Calculated properties

Gallium replacing tin (Ga_{Sn}) in rutile SnO2 (lowest formation energy configuration for each q) was studied in HSE06 hybrid DFT (remark: the supercell may bias an open shell's anisotropy; not checked against measurements), where its ΔEf (q = 0) at a hydrostatic volume change ΔV/V0 = -1.5% equals -63 meV, its ΔEf (q = 0) at a hydrostatic volume change ΔV/V0 = +1.5% equals 54 meV, its ΔE_form (-2% biaxial strain, (001) plane, q = 0) equals -77 meV, its ΔE_form (+2% biaxial strain, (001) plane, q = 0) equals 27 meV, its formation energy change ΔE_form of the defect in charge state 0 (uniaxial stress ∥ [100], -1% strain) equals -6 meV and its formation energy change ΔE_form of the defect in charge state 0 (uniaxial stress ∥ [100], +1% strain) equals 4 meV.
A vacancy on the oxygen sublattice (V_{O}) in baddeleyite-type HfO2 (lowest formation energy configuration for each q) was studied in DD-r2SCAN (remark: the supercell may bias an open shell's anisotropy; not checked against measurements), where its strain derivative of the defect formation energy, dE_f/dε, for biaxial tension in the (001) plane, q = +1, EF at the VBM equals 44 meV/% and its strain sensitivity of the charged-state formation energy at the VBM, q = +1, uniaxial tensile stress along [100], signed per unit tensile strain equals 38 meV/%.